a-HfO2 with a surface OH coverage of 6.7 per nm², reaction ZnEt2 → ZnEt* + Et* (ZnEt2 = diethylzinc), lateral cell area 1.19 nm², under 10 Pa of gas
functional: transition-state theory on rev-vdW-DF2//r2SCAN+rVV10
remark: this method missed its lab check on sticking probabilities; one patch of a glass that a learned potential made; with estimated vibrations
log10 of the forward rate constant from the adsorbed state (s⁻¹) at 250 °C: 6.0

bare TiN(100) surface, hydridodimethylaluminium adsorbed on a full inhibitor layer of butanethiol (bound by BuSH → C4H9S* + ½ H2; 5.6 per nm²), less one molecule per cell,, surface cell area 1.78 nm²
functional: transition-state theory on rev-vdW-DF2//r2SCAN+rVV10
remark: not checked against measurements; the reference layer relaxed to a lower form; with estimated vibrations
kB T² d ln k_des/dT for molecular desorption at 250 °C: 0.92 eV
log10 of the molecular desorption rate constant in s⁻¹ at 150 °C: 8.9
log10 of the molecular desorption rate constant in s⁻¹ at 250 °C: 11.0
log10 of the molecular desorption rate constant in s⁻¹ at 350 °C: 12.4